Relaxed structures from a DFT study of these cases:
- atomic C on the Ru(10-11) surface; 1.5 C atoms/nm²
- subsurface interstitial C under the Ru(10-11) surface; 1.5 C atoms/nm²
- inward diffusion of C at the Ru(10-11) surface; 1.5 C atoms/nm²
- outward diffusion of C at the Ru(10-11) surface; 1.5 C atoms/nm²
- the transition state for diffusion of C into the Ru(10-11) surface; 1.5 C atoms/nm²

They can include metastable forms, forms that only their symmetry keeps from distorting, and reference structures, such as a clean host or a free molecule. Many lattices were held, and may come from another functional. Learned potentials proposed many of the starting structures, and made any amorphous part.

A slab (1 C and 60 Ru atoms), relaxed in rev-vdW-DF2 with the first 20 atoms held:
61
Lattice="8.3445 0 0 -2.6488 7.9129 0 0 0 24.1" pbc="T T F"
Ru 7.756 1.501 5.5
Ru 5.557 3.083 5.5
Ru 3.358 4.666 5.5
Ru 1.16 6.248 5.5
Ru -1.039 7.831 5.5
Ru 4.023 0.952 5.843
Ru 1.825 2.535 5.843
Ru -0.374 4.117 5.843
Ru 5.772 5.7 5.843
Ru 3.573 7.283 5.843
Ru 5.997 1.376 7.556
Ru 3.798 2.958 7.556
Ru 1.6 4.541 7.556
Ru -0.599 6.123 7.556
Ru 5.547 7.706 7.556
Ru 2.264 0.827 7.899
Ru 0.066 2.41 7.899
Ru 6.212 3.992 7.899
Ru 4.013 5.575 7.899
Ru 1.814 7.158 7.899
Ru 4.239 1.25 9.616
Ru 2.038 2.831 9.616
Ru -0.161 4.417 9.616
Ru 5.986 5.999 9.623
Ru 3.788 7.581 9.623
Ru 0.503 0.699 9.958
Ru 6.651 2.285 9.959
Ru 4.453 3.871 9.96
Ru 2.257 5.451 9.96
Ru 0.055 7.033 9.959
Ru 2.475 1.126 11.668
Ru 0.282 2.704 11.668
Ru 6.425 4.285 11.664
Ru 4.227 5.872 11.664
Ru 2.024 7.452 11.664
Ru 7.096 0.577 12.024
Ru 4.889 2.158 12.008
Ru 2.696 3.745 12.014
Ru 0.495 5.321 12.008
Ru -1.706 6.913 12.024
Ru 6.855 2.578 13.749
Ru 0.268 7.319 13.749
Ru 0.723 1.005 13.76
Ru 4.657 4.147 13.75
Ru 2.454 5.733 13.75
Ru 5.325 0.433 14.074
Ru 3.129 2.014 14.07
Ru 0.917 3.606 14.07
Ru -1.279 5.186 14.073
Ru 4.865 6.758 14.069
Ru 5.105 2.445 15.74
Ru 2.906 4.037 15.744
Ru 0.698 5.617 15.74
Ru 7.329 0.948 15.804
Ru -1.428 7.251 15.804
Ru 3.587 0.308 16.04
Ru 1.399 1.944 16.048
Ru -0.846 3.499 16.04
Ru 5.352 5.02 16.07
Ru 3.061 6.668 16.069
C 5.013 6.964 16.464

A slab (1 C and 60 Ru atoms), relaxed in rev-vdW-DF2 with the first 20 atoms held:
61
Lattice="8.3445 0 0 -2.6488 7.9129 0 0 0 24.1" pbc="T T F"
Ru 7.756 1.501 5.5
Ru 5.557 3.083 5.5
Ru 3.358 4.666 5.5
Ru 1.16 6.248 5.5
Ru -1.039 7.831 5.5
Ru 4.023 0.952 5.843
Ru 1.825 2.535 5.843
Ru -0.374 4.117 5.843
Ru 5.772 5.7 5.843
Ru 3.573 7.283 5.843
Ru 5.997 1.376 7.556
Ru 3.798 2.958 7.556
Ru 1.6 4.541 7.556
Ru -0.599 6.123 7.556
Ru 5.547 7.706 7.556
Ru 2.264 0.827 7.899
Ru 0.066 2.41 7.899
Ru 6.212 3.992 7.899
Ru 4.013 5.575 7.899
Ru 1.814 7.158 7.899
Ru 4.24 1.248 9.613
Ru 2.037 2.835 9.613
Ru -0.16 4.417 9.617
Ru 5.984 5.995 9.626
Ru 3.789 7.581 9.617
Ru 0.506 0.699 9.957
Ru 6.65 2.287 9.963
Ru 4.453 3.867 9.962
Ru 2.256 5.449 9.962
Ru 0.051 7.03 9.958
Ru 2.476 1.12 11.66
Ru 0.273 2.703 11.668
Ru 6.424 4.293 11.681
Ru 4.23 5.87 11.681
Ru 2.027 7.446 11.667
Ru 7.086 0.57 12.015
Ru 4.89 2.155 12.01
Ru 2.691 3.737 12.011
Ru 0.492 5.317 12.015
Ru -1.707 6.903 12.014
Ru 0.686 1.033 13.695
Ru 4.65 4.139 13.733
Ru 0.313 7.308 13.695
Ru 6.866 2.578 13.757
Ru 2.465 5.747 13.757
Ru 5.352 0.434 14.073
Ru 3.143 2.048 14.063
Ru 0.913 3.629 14.074
Ru -1.29 5.208 14.148
Ru 4.897 6.758 14.146
C 1.85 0.245 15.198
Ru 7.27 0.888 15.784
Ru 5.121 2.41 15.756
Ru 2.862 4.039 15.756
Ru 0.734 5.59 15.786
Ru 5.231 4.945 16.024
Ru 3.626 0.314 16.094
Ru 1.348 1.958 16.091
Ru -0.856 3.485 16.052
Ru 3.126 6.622 16.052
Ru -1.704 6.947 16.324

A slab (1 C and 60 Ru atoms), relaxed in rev-vdW-DF2 with the first 20 atoms held:
61
Lattice="8.3445 0 0 -2.6488 7.9129 0 0 0 24.1" pbc="T T F"
Ru 7.756 1.501 5.5
Ru 5.557 3.083 5.5
Ru 3.358 4.666 5.5
Ru 1.16 6.248 5.5
Ru -1.039 7.831 5.5
Ru 4.023 0.952 5.843
Ru 1.825 2.535 5.843
Ru -0.374 4.117 5.843
Ru 5.772 5.7 5.843
Ru 3.573 7.283 5.843
Ru 5.997 1.376 7.556
Ru 3.798 2.958 7.556
Ru 1.6 4.541 7.556
Ru -0.599 6.123 7.556
Ru 5.547 7.706 7.556
Ru 2.264 0.827 7.899
Ru 0.066 2.41 7.899
Ru 6.212 3.992 7.899
Ru 4.013 5.575 7.899
Ru 1.814 7.158 7.899
Ru 4.235 1.247 9.618
Ru 2.036 2.832 9.618
Ru -0.157 4.418 9.618
Ru 5.988 6.002 9.618
Ru 3.787 7.577 9.618
Ru 0.506 0.703 9.96
Ru 6.651 2.286 9.961
Ru 4.454 3.867 9.961
Ru 2.254 5.451 9.961
Ru 0.059 7.037 9.965
Ru 2.474 1.127 11.673
Ru 0.28 2.704 11.666
Ru 6.431 4.298 11.665
Ru 4.223 5.872 11.665
Ru 2.03 7.451 11.673
Ru 7.092 0.568 12.004
Ru 4.889 2.155 11.982
Ru 2.685 3.741 12.005
Ru 0.5 5.33 12.026
Ru -1.702 6.916 12.026
Ru 6.895 2.583 13.723
Ru 4.657 4.194 13.722
Ru 0.688 0.983 13.768
Ru 2.46 5.713 13.768
Ru 0.254 7.311 13.767
Ru 5.32 0.443 14.099
Ru 3.126 2.023 14.099
Ru 0.936 3.604 14.094
Ru -1.266 5.198 14.096
Ru 4.867 6.78 14.093
C 5.075 2.415 14.69
Ru 7.336 0.884 15.806
Ru 2.906 4.075 15.807
Ru 0.729 5.622 15.763
Ru -1.499 7.224 15.762
Ru 3.554 0.303 16.065
Ru 1.375 1.902 16.052
Ru -0.869 3.48 16.057
Ru 5.323 5.029 16.056
Ru 3.113 6.658 16.052
Ru 5.11 2.465 16.552

A slab (1 C and 60 Ru atoms), relaxed in rev-vdW-DF2 with the first 20 atoms held:
61
Lattice="8.3445 0 0 -2.6488 7.9129 0 0 0 24.1" pbc="T T F"
Ru 7.756 1.501 5.5
Ru 5.557 3.083 5.5
Ru 3.358 4.666 5.5
Ru 1.16 6.248 5.5
Ru -1.039 7.831 5.5
Ru 4.023 0.952 5.843
Ru 1.825 2.535 5.843
Ru -0.374 4.117 5.843
Ru 5.772 5.7 5.843
Ru 3.573 7.283 5.843
Ru 5.997 1.376 7.556
Ru 3.798 2.958 7.556
Ru 1.6 4.541 7.556
Ru -0.599 6.123 7.556
Ru 5.547 7.706 7.556
Ru 2.264 0.827 7.899
Ru 0.066 2.41 7.899
Ru 6.212 3.992 7.899
Ru 4.013 5.575 7.899
Ru 1.814 7.158 7.899
Ru 4.236 1.248 9.618
Ru 2.035 2.826 9.622
Ru -0.161 4.413 9.618
Ru 5.985 5.995 9.62
Ru 3.785 7.579 9.62
Ru 0.503 0.698 9.962
Ru 6.648 2.284 9.964
Ru 4.45 3.866 9.96
Ru 2.254 5.447 9.96
Ru 0.056 7.029 9.964
Ru 2.477 1.121 11.669
Ru 0.277 2.704 11.669
Ru 6.431 4.295 11.664
Ru 4.223 5.867 11.67
Ru 2.031 7.462 11.664
Ru 7.096 0.574 12.028
Ru 4.906 2.162 12.001
Ru 2.695 3.744 12.022
Ru 0.494 5.338 12.001
Ru -1.709 6.911 12.028
Ru 0.695 0.966 13.763
Ru 6.856 2.548 13.768
Ru 4.684 4.158 13.765
Ru 2.457 5.762 13.765
Ru 0.241 7.311 13.768
Ru 5.286 0.436 14.082
Ru 3.15 2.003 14.062
Ru 0.899 3.623 14.062
Ru -1.263 5.151 14.081
Ru 4.873 6.77 14.081
C 1.774 2.465 15.491
Ru 2.966 4.121 15.739
Ru 7.323 0.858 15.787
Ru 5.128 2.471 15.767
Ru 0.717 5.647 15.767
Ru -1.512 7.214 15.787
Ru 5.373 5.057 16.041
Ru 3.091 6.7 16.042
Ru 3.537 0.318 16.064
Ru -0.819 3.455 16.064
Ru 1.115 1.546 16.935

A slab (1 C and 60 Ru atoms), relaxed in rev-vdW-DF2 with the first 20 atoms held:
61
Lattice="8.3445 0 0 -2.6488 7.9129 0 0 0 24.1" pbc="T T F"
Ru 7.756 1.501 5.5
Ru 5.557 3.083 5.5
Ru 3.358 4.666 5.5
Ru 1.16 6.248 5.5
Ru -1.039 7.831 5.5
Ru 4.023 0.952 5.843
Ru 1.825 2.535 5.843
Ru -0.374 4.117 5.843
Ru 5.772 5.7 5.843
Ru 3.573 7.283 5.843
Ru 5.997 1.376 7.556
Ru 3.798 2.958 7.556
Ru 1.6 4.541 7.556
Ru -0.599 6.123 7.556
Ru 5.547 7.706 7.556
Ru 2.264 0.827 7.899
Ru 0.066 2.41 7.899
Ru 6.212 3.992 7.899
Ru 4.013 5.575 7.899
Ru 1.814 7.158 7.899
Ru 4.24 1.247 9.62
Ru 2.034 2.826 9.62
Ru -0.163 4.417 9.62
Ru 5.986 5.997 9.625
Ru 3.786 7.581 9.625
Ru 0.497 0.69 9.948
Ru 6.65 2.285 9.955
Ru 4.452 3.873 9.966
Ru 2.259 5.451 9.966
Ru 0.056 7.032 9.955
Ru 2.47 1.125 11.636
Ru 0.282 2.699 11.636
Ru 6.416 4.29 11.675
Ru 4.226 5.871 11.687
Ru 2.031 7.446 11.674
Ru 7.1 0.579 12.023
Ru 4.884 2.173 12.013
Ru 2.706 3.759 12.025
Ru 0.511 5.321 12.014
Ru -1.705 6.917 12.023
Ru 0.711 0.988 13.769
Ru 6.838 2.576 13.766
Ru 4.677 4.176 13.841
Ru 2.476 5.761 13.841
Ru 0.273 7.302 13.766
Ru 3.174 1.945 13.981
Ru 0.837 3.627 13.981
Ru 5.315 0.445 14.072
Ru -1.265 5.181 14.072
Ru 4.877 6.776 14.086
C 2.231 3.099 15.229
Ru 7.321 0.916 15.747
Ru -1.455 7.233 15.747
Ru 5.141 2.453 15.77
Ru 0.694 5.654 15.771
Ru 3.578 0.319 16.053
Ru -0.834 3.493 16.053
Ru 5.516 5.121 16.106
Ru 3.105 6.856 16.106
Ru 1.302 1.81 16.249
Ru 3.169 4.403 16.176

A slab (1 C and 60 Ru atoms), relaxed in rev-vdW-DF2 with the first 20 atoms held:
61
Lattice="8.3445 0 0 -2.6488 7.9129 0 0 0 24.1" pbc="T T F"
Ru 7.756 1.501 5.5
Ru 5.557 3.083 5.5
Ru 3.358 4.666 5.5
Ru 1.16 6.248 5.5
Ru -1.039 7.831 5.5
Ru 4.023 0.952 5.843
Ru 1.825 2.535 5.843
Ru -0.374 4.117 5.843
Ru 5.772 5.7 5.843
Ru 3.573 7.283 5.843
Ru 5.997 1.376 7.556
Ru 3.798 2.958 7.556
Ru 1.6 4.541 7.556
Ru -0.599 6.123 7.556
Ru 5.547 7.706 7.556
Ru 2.264 0.827 7.899
Ru 0.066 2.41 7.899
Ru 6.212 3.992 7.899
Ru 4.013 5.575 7.899
Ru 1.814 7.158 7.899
Ru 4.232 1.248 9.627
Ru 2.035 2.829 9.628
Ru -0.14 4.442 9.609
Ru 5.984 5.994 9.628
Ru 3.787 7.573 9.627
Ru 6.661 2.299 9.887
Ru 0.526 0.682 9.95
Ru 4.427 3.88 9.95
Ru 2.26 5.455 9.977
Ru 0.059 7.04 9.977
Ru 2.456 1.117 11.684
Ru 0.391 2.706 11.663
Ru 6.389 4.396 11.663
Ru 4.227 5.849 11.685
Ru 2.014 7.436 11.698
C 6.774 2.456 11.913
Ru 0.502 5.334 12.045
Ru 7.123 0.494 12.076
Ru 4.803 2.164 12.076
Ru 2.719 3.751 12.054
Ru -1.703 6.935 12.054
Ru 0.731 0.977 13.84
Ru 4.641 4.169 13.839
Ru 2.465 5.734 13.801
Ru 0.257 7.322 13.801
Ru 6.836 2.542 13.939
Ru 3.128 2.019 14.128
Ru 0.927 3.606 14.137
Ru -1.273 5.189 14.137
Ru 4.869 6.773 14.129
Ru 5.299 0.406 14.157
Ru 7.322 0.88 15.821
Ru 5.105 2.475 15.821
Ru 2.908 4.053 15.802
Ru 0.725 5.644 15.791
Ru -1.478 7.209 15.803
Ru 3.554 0.311 16.087
Ru 1.37 1.901 16.104
Ru -0.812 3.51 16.119
Ru 5.314 5.067 16.104
Ru 3.113 6.635 16.088

A slab (1 C and 60 Ru atoms), relaxed in rev-vdW-DF2 with the first 20 atoms held:
61
Lattice="8.3445 0 0 -2.6488 7.9129 0 0 0 24.1" pbc="T T F"
Ru 7.756 1.501 5.5
Ru 5.557 3.083 5.5
Ru 3.358 4.666 5.5
Ru 1.16 6.248 5.5
Ru -1.039 7.831 5.5
Ru 4.023 0.952 5.843
Ru 1.825 2.535 5.843
Ru -0.374 4.117 5.843
Ru 5.772 5.7 5.843
Ru 3.573 7.283 5.843
Ru 5.997 1.376 7.556
Ru 3.798 2.958 7.556
Ru 1.6 4.541 7.556
Ru -0.599 6.123 7.556
Ru 5.547 7.706 7.556
Ru 2.264 0.827 7.899
Ru 0.066 2.41 7.899
Ru 6.212 3.992 7.899
Ru 4.013 5.575 7.899
Ru 1.814 7.158 7.899
Ru 4.232 1.245 9.634
Ru 2.038 2.832 9.591
Ru -0.163 4.409 9.634
Ru 5.988 5.999 9.63
Ru 3.789 7.583 9.63
Ru 0.499 0.694 9.96
Ru 6.625 2.28 9.951
Ru 4.449 3.87 9.974
Ru 2.258 5.448 9.974
Ru 0.059 7.006 9.951
Ru 2.537 1.061 11.633
Ru 0.201 2.742 11.633
Ru 6.433 4.289 11.687
Ru 4.245 5.897 11.692
Ru 2.025 7.461 11.687
Ru 7.08 0.571 12.038
Ru 4.923 2.159 12.031
Ru 2.738 3.804 11.971
Ru 0.485 5.354 12.031
Ru -1.706 6.896 12.039
C 1.705 2.368 12.917
Ru 6.828 2.569 13.816
Ru 4.675 4.163 13.805
Ru 2.464 5.755 13.805
Ru 0.268 7.29 13.816
Ru 0.665 0.924 13.876
Ru 5.309 0.434 14.122
Ru -1.274 5.172 14.122
Ru 4.857 6.747 14.104
Ru 3.203 1.981 14.2
Ru 0.862 3.666 14.2
Ru 7.318 0.888 15.798
Ru 5.133 2.486 15.83
Ru 2.931 4.072 15.816
Ru 0.728 5.657 15.829
Ru -1.481 7.222 15.798
Ru 3.574 0.32 16.096
Ru 1.375 1.911 16.141
Ru -0.83 3.49 16.096
Ru 5.318 5.065 16.081
Ru 3.115 6.651 16.081

A slab (1 C and 60 Ru atoms), relaxed in rev-vdW-DF2 with the first 20 atoms held:
61
Lattice="8.3445 0 0 -2.6488 7.9129 0 0 0 24.1" pbc="T T F"
Ru 7.756 1.501 5.5
Ru 5.557 3.083 5.5
Ru 3.358 4.666 5.5
Ru 1.16 6.248 5.5
Ru -1.039 7.831 5.5
Ru 4.023 0.952 5.843
Ru 1.825 2.535 5.843
Ru -0.374 4.117 5.843
Ru 5.772 5.7 5.843
Ru 3.573 7.283 5.843
Ru 5.997 1.376 7.556
Ru 3.798 2.958 7.556
Ru 1.6 4.541 7.556
Ru -0.599 6.123 7.556
Ru 5.547 7.706 7.556
Ru 2.264 0.827 7.899
Ru 0.066 2.41 7.899
Ru 6.212 3.992 7.899
Ru 4.013 5.575 7.899
Ru 1.814 7.158 7.899
Ru 4.237 1.252 9.617
Ru 2.041 2.833 9.619
Ru -0.161 4.417 9.619
Ru 5.989 5.998 9.616
Ru 3.787 7.579 9.619
Ru 0.506 0.705 9.961
Ru 6.652 2.286 9.961
Ru 4.454 3.866 9.958
Ru 2.252 5.447 9.959
Ru 0.053 7.034 9.958
Ru 2.475 1.123 11.676
Ru 0.273 2.698 11.661
Ru 6.424 4.286 11.676
Ru 4.224 5.874 11.663
Ru 2.03 7.453 11.663
Ru 7.092 0.579 12.027
Ru 4.893 2.154 12.013
Ru 2.685 3.742 12.019
Ru 0.497 5.317 12.018
Ru -1.71 6.906 12.013
Ru 4.669 4.145 13.746
Ru 2.467 5.748 13.744
Ru 0.249 7.326 13.746
Ru 0.738 0.966 13.777
Ru 6.826 2.59 13.779
Ru 0.954 3.645 14.031
Ru 5.307 0.443 14.08
Ru 3.147 2.012 14.074
Ru -1.292 5.207 14.074
Ru 4.88 6.758 14.079
C 0.006 2.328 15.331
Ru 7.238 0.782 15.795
Ru 5.073 2.459 15.776
Ru 2.941 4.079 15.761
Ru 0.735 5.667 15.76
Ru -1.477 7.176 15.775
Ru 3.583 0.287 16.029
Ru 5.28 5.073 16.029
Ru 3.087 6.608 16.047
Ru 1.661 1.957 16.239
Ru -0.87 3.78 16.238

A slab (1 C and 60 Ru atoms), relaxed in rev-vdW-DF2 with the first 20 atoms held:
61
Lattice="8.3445 0 0 -2.6488 7.9129 0 0 0 24.1" pbc="T T F"
Ru 7.756 1.501 5.5
Ru 5.557 3.083 5.5
Ru 3.358 4.666 5.5
Ru 1.16 6.248 5.5
Ru -1.039 7.831 5.5
Ru 4.023 0.952 5.843
Ru 1.825 2.535 5.843
Ru -0.374 4.117 5.843
Ru 5.772 5.7 5.843
Ru 3.573 7.283 5.843
Ru 5.997 1.376 7.556
Ru 3.798 2.958 7.556
Ru 1.6 4.541 7.556
Ru -0.599 6.123 7.556
Ru 5.547 7.706 7.556
Ru 2.264 0.827 7.899
Ru 0.066 2.41 7.899
Ru 6.212 3.992 7.899
Ru 4.013 5.575 7.899
Ru 1.814 7.158 7.899
Ru 4.238 1.251 9.618
Ru 2.038 2.833 9.621
Ru -0.159 4.416 9.62
Ru 5.986 5.999 9.619
Ru 3.787 7.579 9.622
Ru 0.502 0.704 9.966
Ru 6.653 2.283 9.965
Ru 4.453 3.868 9.958
Ru 2.254 5.449 9.955
Ru 0.055 7.033 9.958
Ru 2.475 1.125 11.659
Ru 0.279 2.708 11.681
Ru 6.426 4.286 11.66
Ru 4.226 5.873 11.66
Ru 2.028 7.454 11.659
Ru 7.1 0.59 12.024
Ru 4.899 2.162 12.015
Ru 2.69 3.743 12.019
Ru 0.496 5.322 12.018
Ru -1.704 6.915 12.015
Ru 2.466 5.747 13.748
Ru 0.725 0.996 13.786
Ru 6.859 2.587 13.787
Ru 4.658 4.159 13.756
Ru 0.265 7.32 13.756
Ru 3.144 2.021 14.038
Ru -1.281 5.206 14.039
Ru 5.315 0.443 14.071
Ru 0.926 3.606 14.078
Ru 4.878 6.766 14.072
Ru 5.055 2.486 15.747
Ru 2.914 4.049 15.729
Ru 0.714 5.632 15.728
Ru -1.447 7.166 15.748
Ru 7.284 0.847 15.791
Ru 3.582 0.304 16.028
Ru 5.295 5.078 16.029
Ru 3.114 6.648 16.018
Ru 1.478 1.883 16.15
Ru -0.884 3.585 16.15
C -0.198 2.048 17.055

A slab (1 C and 60 Ru atoms), relaxed in rev-vdW-DF2 with the first 20 atoms held:
61
Lattice="8.3445 0 0 -2.6488 7.9129 0 0 0 24.1" pbc="T T F"
Ru 7.756 1.501 5.5
Ru 5.557 3.083 5.5
Ru 3.358 4.666 5.5
Ru 1.16 6.248 5.5
Ru -1.039 7.831 5.5
Ru 4.023 0.952 5.843
Ru 1.825 2.535 5.843
Ru -0.374 4.117 5.843
Ru 5.772 5.7 5.843
Ru 3.573 7.283 5.843
Ru 5.997 1.376 7.556
Ru 3.798 2.958 7.556
Ru 1.6 4.541 7.556
Ru -0.599 6.123 7.556
Ru 5.547 7.706 7.556
Ru 2.264 0.827 7.899
Ru 0.066 2.41 7.899
Ru 6.212 3.992 7.899
Ru 4.013 5.575 7.899
Ru 1.814 7.158 7.899
Ru 4.238 1.252 9.623
Ru 2.041 2.831 9.621
Ru -0.159 4.416 9.616
Ru 5.987 5.997 9.61
Ru 3.785 7.581 9.613
Ru 0.508 0.702 9.962
Ru 6.653 2.286 9.96
Ru 4.451 3.867 9.958
Ru 2.254 5.446 9.959
Ru 0.053 7.033 9.963
Ru 2.475 1.121 11.682
Ru 0.277 2.706 11.665
Ru 6.427 4.292 11.669
Ru 4.228 5.872 11.668
Ru 2.03 7.454 11.657
Ru 7.09 0.578 12.011
Ru 4.881 2.168 12.033
Ru 2.694 3.741 12.03
Ru 0.497 5.319 12.015
Ru -1.708 6.894 12.001
Ru 6.846 2.588 13.728
Ru 2.467 5.751 13.748
Ru 0.704 1.006 13.75
Ru 4.676 4.178 13.754
Ru 0.259 7.32 13.755
Ru 5.326 0.441 14.06
Ru 3.139 2.024 14.106
Ru 0.923 3.617 14.068
Ru -1.266 5.204 14.09
Ru 4.887 6.777 14.078
C 0.568 2.043 15.58
Ru 7.254 0.884 15.734
Ru 0.738 5.632 15.746
Ru -1.449 7.242 15.748
Ru 5.111 2.481 15.776
Ru 2.984 4.123 15.778
Ru 3.656 0.245 16.041
Ru 5.341 5.097 16.03
Ru 3.127 6.649 16.049
Ru -0.833 3.512 16.051
Ru 2.105 2.046 16.665

A slab (1 C and 60 Ru atoms), relaxed in rev-vdW-DF2 with the first 20 atoms held:
61
Lattice="8.3445 0 0 -2.6488 7.9129 0 0 0 24.1" pbc="T T F"
Ru 7.756 1.501 5.5
Ru 5.557 3.083 5.5
Ru 3.358 4.666 5.5
Ru 1.16 6.248 5.5
Ru -1.039 7.831 5.5
Ru 4.023 0.952 5.843
Ru 1.825 2.535 5.843
Ru -0.374 4.117 5.843
Ru 5.772 5.7 5.843
Ru 3.573 7.283 5.843
Ru 5.997 1.376 7.556
Ru 3.798 2.958 7.556
Ru 1.6 4.541 7.556
Ru -0.599 6.123 7.556
Ru 5.547 7.706 7.556
Ru 2.264 0.827 7.899
Ru 0.066 2.41 7.899
Ru 6.212 3.992 7.899
Ru 4.013 5.575 7.899
Ru 1.814 7.158 7.899
Ru 4.224 1.23 9.542
Ru 2.036 2.837 9.627
Ru -0.144 4.414 9.627
Ru 5.98 6.012 9.626
Ru 3.793 7.579 9.627
Ru 0.497 0.716 9.968
Ru 6.656 2.276 9.956
Ru 4.444 3.869 9.955
Ru 2.269 5.446 9.968
Ru 0.06 7.039 9.977
Ru 6.517 4.416 11.638
Ru 2.418 1.121 11.688
Ru 0.296 2.722 11.697
Ru 4.235 5.893 11.697
Ru 2.043 7.396 11.688
Ru 4.757 1.972 11.881
Ru 7.109 0.587 12.041
Ru 2.696 3.766 12.04
Ru 0.529 5.344 12.057
Ru -1.697 6.946 12.057
C 5.664 3.239 12.88
Ru 0.766 1.042 13.806
Ru 2.492 5.807 13.808
Ru 0.3 7.373 13.805
Ru 7.068 2.594 13.966
Ru 4.61 4.361 13.97
Ru 5.357 0.492 14.131
Ru 3.161 2.071 14.133
Ru 1.016 3.658 14.146
Ru 4.896 6.873 14.148
Ru -1.227 5.253 14.155
Ru 5.176 2.554 15.839
Ru 0.752 5.711 15.81
Ru -1.421 7.273 15.808
Ru 7.36 0.935 15.864
Ru 2.944 4.112 15.864
Ru 3.609 0.379 16.081
Ru 1.432 1.943 16.102
Ru 3.136 6.724 16.105
Ru -0.733 3.56 16.179
Ru 5.359 5.179 16.181
